Al$_{2}$Ti$_{5}$C$_{3}$ MAX phase by DFT (r2SCAN) -> net magnetization 0.0 Bohr magnetons per atom
Tl2Hg3Se3S [P-1] by HSE06+D3 -> net magnetization 0.0 Bohr magnetons per atom
GaMnSr$_{2}$O$_{5}$ [No. 36] by DFT (r2SCAN) -> net magnetization 0.4 Bohr magnetons per atom
Co$_{3}$FeSc$_{2}$ [No. 166] by DFT-PBE -> net magnetization 0.7 Bohr magnetons per atom
MnSiO$_{3}$ [No. 148] by r2SCAN+U+rVV10 -> net magnetization 0.0 Bohr magnetons per atom
CrRb$_{2}$F$_{6}$ [No. 186] by r2SCAN+rVV10 (remark: the magnetic order is undecided) -> net magnetization 0.2 Bohr magnetons per atom
ReMnRu [Amm2] by DFT (r2SCAN) -> net magnetization 0.0 Bohr magnetons per atom
CdCaF$_{4}$ [No. 141] by DFT (r2SCAN) -> net magnetization 0.0 Bohr magnetons per atom
Fe$_{4}$Ag$_{2}$Se$_{2}$S$_{5}$ [No. 5] by DFT (r2SCAN) -> net magnetization 0.0 Bohr magnetons per atom
CrSrHO$_{2}$ [No. 131] by r2SCAN+rVV10 -> net magnetization 0.0 Bohr magnetons per atom
AgTl$_{3}$Se$_{2}$ [No. 11] by DFT (r2SCAN) -> net magnetization 0.0 Bohr magnetons per atom
ZnAuCuSc [No. 129] by DFT (r2SCAN) -> net magnetization 0.0 Bohr magnetons per atom